Relaxed structures from a DFT study of O on P's site at the P core of the 90° Shockley partial in InP (F-43m)

They can include metastable forms and reference structures, such as a clean host or a free molecule. Learned potentials proposed many of the starting structures, and made any amorphous part.

The defect in the dipole's cell (In288OP287, charge +1), relaxed in r2SCAN:
576
Lattice="20.4103 -20.5032 0.021 22.9027 20.5032 -0.0398 0 0 16.707" pbc="T T T"
P 11.418 -10.668 0.021
P 21.138 -7.262 0.002
P 28.305 -7.268 -0.001
In 30.701 -6.456 0.028
In 8.952 -6.365 0.015
In 23.547 -6.399 0.002
P 8.85 -3.811 0.013
P 23.706 -3.837 -0.001
In 3.954 -2.979 0.003
In 18.935 -2.981 -0.002
In 26.11 -2.959 -0.003
P 19.365 -0.446 -0.008
In 1.102 0.426 -0.003
In 8.184 0.407 0.032
P 22.071 2.991 -0.009
In 17.373 3.911 -0.005
In 24.485 3.866 -0.011
P 24.599 6.421 -0.004
P 31.882 6.361 0.042
P 17.437 6.459 0.004
In 19.833 7.282 -0.004
In 27.019 7.266 0.002
In 34.307 7.253 -0.007
P 12.643 9.808 -0.015
P 19.842 9.834 0.006
P 27.054 9.826 -0.005
In 15.016 10.681 0.004
In 22.239 10.691 -0.008
In 29.474 10.685 0.008
P 22.182 13.249 -0.013
P 29.441 13.247 -0.015
In 17.393 14.016 0
In 24.588 14.104 -0.022
In 33.275 -3.144 0.116
P 3.525 -0.441 0.061
In 31.855 3.786 0.121
P 14.974 13.267 0.061
In 14.545 0.597 0.194
P 33.951 -0.658 0.852
In 12.054 0.598 1.461
P 36.003 -0.636 1.737
P 12.755 -3.717 1.928
In 12.675 -6.295 2.029
P 30.056 -0.505 2.002
In 25.387 0.448 1.996
In 40.833 0.446 2.027
P 11.425 3.044 2.009
In 6.753 3.892 2.03
In 13.785 3.949 2.044
In 9.06 7.274 2.03
P 20.782 16.644 2.026
In 23.187 17.508 2.032
P 22.823 20.055 2.037
P 17.618 -17.51 2.08
In 20.033 -16.649 2.088
P 19.911 -14.095 2.089
P 27.078 -14.064 2.065
In 15.031 -13.268 2.094
In 22.319 -13.241 2.088
P 15.037 -10.689 2.091
P 22.288 -10.683 2.085
P 29.442 -10.685 2.078
In 31.849 -9.91 2.095
In 10.217 -9.762 2.116
In 17.465 -9.822 2.093
In 24.687 -9.822 2.086
P 31.842 -7.37 2.099
P 17.52 -7.255 2.098
P 24.729 -7.264 2.084
P 10.233 -7.176 2.102
In 19.946 -6.401 2.093
In 27.127 -6.423 2.086
P 27.293 -3.865 2.053
P 5.213 -3.817 2.103
P 20.108 -3.839 2.099
In 36.506 -3.145 2.131
In 22.533 -2.966 2.084
In 29.704 -3.047 2.058
In 7.64 -2.915 2.139
In 15.284 -2.925 2.059
P 15.907 -0.436 2.116
P 22.95 -0.425 2.06
In 4.778 0.428 2.127
In 18.279 0.432 2.108
P 4.388 2.974 2.068
P 18.504 2.992 2.083
P 25.707 2.993 2.065
In 35.55 3.707 2.063
In 28.16 3.822 2.075
In 20.897 3.855 2.085
P 35.51 6.305 2.062
P 21.004 6.413 2.087
P 28.244 6.389 2.084
P 13.836 6.487 2.078
In 30.676 7.24 2.136
In 16.233 7.293 2.082
In 23.405 7.279 2.087
P 23.437 9.839 2.085
P 30.707 9.82 2.098
P 16.223 9.852 2.092
In 18.629 10.661 2.091
In 25.848 10.697 2.083
P 18.578 13.217 2.096
P 25.809 13.259 2.072
In 20.966 14.09 2.071
In 28.228 14.126 2.076
In 34.216 -6.545 2.242
P 7.232 -0.377 2.249
P 33.043 2.85 2.236
P 34.153 -4.008 2.333
In 32.361 0.381 2.628
P 12.318 -0.416 3.852
In 28.839 0.419 4.042
In 37.094 0.433 3.998
P 13.864 -7.183 4.15
In 26.134 -2.992 4.146
In 11.643 -2.883 4.087
P 26.457 -0.443 4.129
P 39.561 -0.44 4.051
In 1.125 0.431 4.142
P 14.92 2.979 4.117
P 36.849 2.971 4.142
P 7.872 3.101 4.139
In 39.291 3.841 4.125
In 10.263 3.933 4.11
P 10.252 6.477 4.119
P 24.41 16.649 4.128
In 19.632 17.526 4.131
P 21.222 -17.522 4.175
In 23.624 -16.664 4.18
P 16.277 -14.104 4.176
P 23.502 -14.11 4.177
In 25.897 -13.257 4.171
In 18.699 -13.245 4.176
P 11.424 -10.686 4.192
P 18.679 -10.685 4.175
P 25.849 -10.704 4.174
In 28.244 -9.881 4.171
In 13.836 -9.767 4.17
In 21.093 -9.829 4.174
P 21.147 -7.269 4.173
P 28.246 -7.338 4.176
In 30.655 -6.607 4.193
In 16.315 -6.361 4.182
In 23.552 -6.402 4.17
In 9.03 -6.237 4.193
P 30.655 -4.082 4.159
P 37.696 -3.908 4.218
P 16.44 -3.797 4.191
P 23.722 -3.846 4.159
P 9.06 -3.631 4.198
In 3.92 -2.993 4.176
In 18.909 -2.959 4.182
P 3.527 -0.45 4.169
P 19.365 -0.425 4.237
In 14.714 0.404 4.192
In 21.795 0.438 4.181
P 29.362 2.937 4.181
P 22.086 2.99 4.168
In 17.304 3.847 4.158
In 24.503 3.857 4.159
P 31.886 6.332 4.238
P 17.396 6.412 4.171
P 24.616 6.419 4.168
In 34.313 7.23 4.159
In 12.647 7.283 4.17
In 19.797 7.252 4.172
In 27.035 7.279 4.169
P 12.636 9.825 4.177
P 19.82 9.809 4.175
P 27.08 9.848 4.167
In 15.042 10.614 4.213
In 22.217 10.679 4.169
In 29.503 10.731 4.178
P 22.165 13.238 4.16
P 29.507 13.312 4.16
In 17.391 14.039 4.194
In 24.57 14.094 4.154
In 31.857 3.75 4.324
P 15.022 13.157 4.275
In 8.355 0.582 4.38
In 32.935 -3.134 4.469
P 32.272 -0.646 5.116
In 10.841 0.584 5.651
P 30.196 -0.637 5.948
P 36.128 -0.504 6.137
In 40.821 0.436 6.142
In 29.602 -3.127 6.238
P 11.428 3.034 6.174
In 28.134 3.848 6.245
In 13.817 3.855 6.222
P 13.831 6.413 6.239
In 9.06 7.268 6.22
P 25.795 13.244 6.242
In 20.97 14.093 6.249
In 28.212 14.105 6.239
P 20.822 16.652 6.225
In 23.214 17.521 6.225
P 22.844 20.071 6.189
P 17.597 -17.517 6.258
In 20.018 -16.661 6.263
P 19.9 -14.104 6.268
P 27.077 -14.072 6.273
In 22.31 -13.252 6.267
In 15.075 -13.22 6.266
P 15.056 -10.654 6.255
P 22.276 -10.693 6.266
P 29.445 -10.686 6.261
In 31.846 -9.887 6.29
In 10.22 -9.771 6.28
In 17.484 -9.81 6.262
In 24.674 -9.832 6.259
P 17.537 -7.25 6.255
P 24.71 -7.277 6.263
P 31.843 -7.345 6.303
P 10.233 -7.184 6.277
In 27.11 -6.455 6.267
In 19.961 -6.398 6.26
In 12.673 -6.299 6.262
P 27.213 -3.9 6.263
P 5.182 -3.845 6.26
P 20.131 -3.842 6.254
P 12.742 -3.714 6.268
In 22.562 -2.978 6.256
In 36.501 -3.049 6.288
In 7.601 -2.924 6.262
In 15.251 -2.908 6.3
P 6.983 -0.436 6.313
P 22.967 -0.437 6.264
In 4.614 0.419 6.294
In 18.119 0.444 6.308
In 25.373 0.454 6.251
P 4.376 2.978 6.255
P 18.475 2.994 6.255
P 25.695 2.999 6.255
In 20.884 3.844 6.25
In 35.64 3.845 6.278
In 6.751 3.88 6.255
P 20.994 6.405 6.259
P 28.237 6.407 6.263
P 35.56 6.402 6.252
In 16.223 7.25 6.272
In 23.398 7.269 6.252
In 30.671 7.252 6.306
P 16.234 9.802 6.3
P 23.427 9.83 6.256
P 30.705 9.827 6.269
In 18.63 10.644 6.267
In 25.841 10.683 6.252
P 18.59 13.197 6.269
In 34.228 -6.528 6.376
P 15.659 -0.369 6.416
P 33.222 2.932 6.434
P 34.184 -3.983 6.497
In 33.852 0.463 6.814
P 10.57 -0.436 8.029
In 29.148 0.429 8.201
In 37.369 0.411 8.164
In 25.891 -13.207 8.345
P 25.869 -10.656 8.349
In 28.271 -9.828 8.345
P 13.898 -7.229 8.326
In 16.339 -6.391 8.348
P 16.493 -3.837 8.342
In 18.94 -2.979 8.345
In 11.267 -2.904 8.258
P 39.746 -0.455 8.274
P 19.368 -0.443 8.343
P 26.664 -0.435 8.267
In 21.773 0.442 8.33
P 36.877 2.936 8.348
P 7.929 2.978 8.32
P 22.071 2.992 8.342
P 29.396 2.968 8.316
P 14.998 3.112 8.336
In 10.29 3.888 8.273
In 24.487 3.865 8.338
In 39.294 3.855 8.323
P 10.251 6.437 8.3
P 24.599 6.42 8.346
In 12.651 7.243 8.325
In 34.31 7.247 8.348
P 12.645 9.787 8.339
P 27.053 9.825 8.345
In 22.233 10.695 8.347
P 29.438 13.245 8.335
P 22.176 13.254 8.342
In 24.583 14.106 8.333
P 24.431 16.662 8.323
In 19.636 17.494 8.326
P 21.212 -17.524 8.355
In 23.612 -16.662 8.359
P 16.281 -14.091 8.36
P 23.507 -14.102 8.355
In 18.703 -13.235 8.359
P 11.42 -10.673 8.375
P 18.677 -10.674 8.357
In 13.845 -9.799 8.35
In 21.092 -9.82 8.355
P 21.143 -7.259 8.356
P 28.303 -7.271 8.356
In 8.95 -6.367 8.366
In 23.552 -6.397 8.355
In 30.699 -6.442 8.377
P 30.794 -3.875 8.373
P 37.69 -3.937 8.358
P 8.845 -3.813 8.365
P 23.727 -3.836 8.356
In 3.947 -2.981 8.362
In 26.14 -2.964 8.357
P 3.523 -0.443 8.418
In 1.1 0.425 8.355
In 8.179 0.402 8.386
In 17.37 3.914 8.353
P 31.889 6.345 8.397
P 17.431 6.463 8.367
In 19.828 7.284 8.351
In 27.02 7.264 8.351
P 19.836 9.836 8.361
In 15.034 10.629 8.39
In 29.473 10.682 8.357
P 15 13.182 8.449
In 17.39 14.019 8.351
In 14.543 0.597 8.549
In 31.871 3.764 8.476
In 33.182 -3.086 8.685
P 33.946 -0.625 9.254
In 12.052 0.597 9.816
P 36.017 -0.64 10.085
P 12.755 -3.716 10.279
In 25.398 0.446 10.348
P 17.62 -17.51 10.442
In 20.034 -16.649 10.446
P 19.912 -14.095 10.444
P 27.08 -14.062 10.418
In 15.031 -13.267 10.45
In 22.32 -13.241 10.443
P 15.037 -10.688 10.445
P 22.287 -10.683 10.441
P 29.446 -10.683 10.429
In 31.853 -9.905 10.435
In 17.465 -9.822 10.447
In 24.687 -9.822 10.442
P 31.847 -7.364 10.446
P 24.726 -7.265 10.441
In 19.946 -6.4 10.444
In 27.123 -6.421 10.438
In 12.675 -6.295 10.381
P 20.108 -3.838 10.447
In 22.532 -2.965 10.43
In 15.284 -2.925 10.409
P 30.077 -0.504 10.378
P 22.957 -0.425 10.412
In 40.838 0.446 10.392
P 4.389 2.975 10.421
P 11.424 3.043 10.366
P 18.504 2.991 10.437
P 25.708 2.993 10.416
In 35.546 3.709 10.443
In 28.16 3.823 10.426
In 6.753 3.893 10.382
In 13.785 3.947 10.402
In 20.897 3.855 10.436
P 35.509 6.306 10.424
P 21.004 6.413 10.439
P 28.244 6.389 10.434
P 13.838 6.484 10.437
In 9.062 7.276 10.38
In 23.404 7.28 10.437
P 23.436 9.839 10.435
P 30.707 9.821 10.446
In 25.848 10.697 10.434
P 25.809 13.259 10.424
In 20.969 14.09 10.434
In 28.227 14.126 10.428
P 20.792 16.645 10.439
In 23.194 17.508 10.414
P 22.828 20.056 10.4
In 10.217 -9.761 10.466
P 17.52 -7.255 10.451
P 10.233 -7.176 10.453
P 27.279 -3.863 10.451
P 5.213 -3.817 10.459
In 36.52 -3.151 10.458
In 29.684 -3.044 10.483
In 7.64 -2.915 10.493
P 15.907 -0.436 10.469
In 4.778 0.428 10.482
In 18.278 0.432 10.459
In 30.676 7.242 10.481
In 16.236 7.288 10.458
P 16.229 9.844 10.491
In 18.632 10.661 10.452
P 18.583 13.215 10.45
In 34.222 -6.535 10.58
P 7.232 -0.377 10.605
P 33.038 2.85 10.62
P 34.177 -3.997 10.845
In 32.383 0.37 11.033
P 12.319 -0.416 12.207
In 37.059 0.39 12.347
In 11.645 -2.882 12.439
P 39.542 -0.441 12.409
In 28.848 0.424 12.403
P 21.228 -17.52 12.531
In 23.63 -16.661 12.534
P 16.272 -14.113 12.531
P 23.507 -14.107 12.532
In 25.902 -13.253 12.525
In 18.695 -13.25 12.53
P 11.422 -10.679 12.546
P 18.676 -10.689 12.529
P 25.856 -10.699 12.529
In 28.252 -9.878 12.522
In 13.836 -9.765 12.524
In 21.089 -9.831 12.528
P 21.141 -7.271 12.527
P 28.246 -7.334 12.53
P 13.863 -7.181 12.503
In 30.649 -6.605 12.531
In 16.314 -6.361 12.535
In 23.545 -6.403 12.524
In 9.032 -6.236 12.545
P 16.437 -3.797 12.542
P 23.694 -3.845 12.519
In 3.928 -2.99 12.537
In 18.905 -2.96 12.53
In 26.095 -2.982 12.511
P 3.532 -0.447 12.527
P 26.461 -0.437 12.489
In 1.131 0.433 12.501
In 14.716 0.403 12.546
In 21.794 0.438 12.529
P 29.353 2.944 12.541
P 36.844 2.939 12.513
P 14.922 2.978 12.473
P 22.086 2.99 12.519
P 7.876 3.109 12.493
In 17.308 3.84 12.517
In 39.283 3.83 12.483
In 10.266 3.943 12.464
In 24.502 3.859 12.508
P 17.404 6.403 12.537
P 24.616 6.42 12.518
P 10.258 6.49 12.472
In 19.803 7.249 12.528
In 34.311 7.24 12.513
In 12.653 7.297 12.524
In 27.035 7.281 12.519
P 12.642 9.844 12.526
P 19.828 9.807 12.532
P 27.081 9.849 12.517
In 22.225 10.675 12.524
In 29.504 10.733 12.527
P 22.173 13.233 12.517
P 29.509 13.314 12.511
In 17.402 14.039 12.542
In 24.576 14.092 12.511
P 24.422 16.647 12.498
In 19.578 17.525 12.522
P 30.733 -4.086 12.564
P 37.616 -3.913 12.61
P 9.063 -3.63 12.55
P 19.364 -0.427 12.587
P 31.879 6.354 12.594
In 15.034 10.66 12.593
In 8.358 0.589 12.733
In 31.837 3.78 12.673
P 15.008 13.231 12.658
In 33.035 -3.192 13.028
P 32.284 -0.7 13.567
In 10.844 0.59 14.004
P 30.182 -0.658 14.321
P 36.026 -0.57 14.469
In 40.814 0.432 14.49
P 11.43 3.041 14.527
P 22.839 20.071 14.542
P 17.601 -17.522 14.61
In 20.022 -16.661 14.617
P 19.9 -14.105 14.621
P 27.095 -14.051 14.626
In 22.31 -13.252 14.62
In 15.075 -13.219 14.619
P 15.055 -10.654 14.608
P 22.275 -10.693 14.62
P 29.48 -10.644 14.613
In 10.219 -9.765 14.634
In 17.482 -9.811 14.616
In 24.673 -9.834 14.612
In 31.888 -9.83 14.639
P 17.533 -7.252 14.609
P 24.704 -7.279 14.617
P 31.887 -7.255 14.646
P 10.233 -7.179 14.631
In 27.103 -6.458 14.619
In 19.956 -6.4 14.614
In 12.674 -6.297 14.616
P 27.183 -3.904 14.615
P 5.194 -3.845 14.615
P 20.114 -3.844 14.609
P 12.743 -3.713 14.622
In 29.563 -3.144 14.573
In 36.289 -3.128 14.649
In 22.537 -2.974 14.612
In 7.609 -2.92 14.616
P 22.957 -0.435 14.616
In 4.623 0.428 14.648
In 25.359 0.463 14.599
P 4.387 2.988 14.609
P 18.481 2.986 14.61
P 25.688 3.006 14.609
In 20.888 3.841 14.603
In 6.763 3.896 14.609
In 13.819 3.86 14.575
In 28.124 3.858 14.601
In 35.641 3.856 14.626
P 13.833 6.422 14.592
P 21 6.402 14.613
P 28.233 6.415 14.617
P 35.558 6.41 14.605
In 9.079 7.3 14.573
In 16.224 7.258 14.625
In 23.403 7.266 14.606
P 23.435 9.827 14.61
P 30.703 9.839 14.623
In 18.639 10.646 14.622
In 25.847 10.682 14.606
P 18.591 13.199 14.623
P 25.802 13.241 14.597
In 20.974 14.086 14.603
In 28.218 14.106 14.593
P 20.809 16.644 14.581
In 23.204 17.523 14.58
In 34.235 -6.316 14.726
In 15.251 -2.909 14.653
P 6.99 -0.432 14.666
In 18.121 0.437 14.661
In 30.663 7.267 14.661
P 16.237 9.817 14.655
O 34.196 -3.964 14.81
P 15.661 -0.371 14.77
P 33.21 2.976 14.782
In 33.823 0.532 15.201
P 10.573 -0.434 16.381
In 37.334 0.359 16.489
P 30.862 -3.889 16.641
In 11.27 -2.902 16.612
P 39.725 -0.458 16.615
P 26.64 -0.431 16.616
In 29.119 0.429 16.55
In 10.293 3.898 16.626
In 19.565 17.493 16.638
P 21.217 -17.523 16.706
In 23.616 -16.659 16.712
P 16.275 -14.103 16.711
P 23.511 -14.099 16.707
In 18.697 -13.242 16.711
In 25.895 -13.204 16.698
P 18.673 -10.68 16.71
P 25.875 -10.653 16.7
In 13.845 -9.798 16.704
In 21.089 -9.824 16.708
In 28.279 -9.826 16.699
P 13.897 -7.228 16.68
In 16.337 -6.392 16.703
P 37.584 -3.943 16.683
P 16.49 -3.838 16.699
In 21.768 0.443 16.685
P 36.87 2.901 16.677
P 7.933 2.984 16.674
P 29.387 2.969 16.665
P 15 3.112 16.687
In 39.284 3.84 16.668
P 10.255 6.45 16.653
In 12.654 7.257 16.675
P 24.439 16.66 16.665
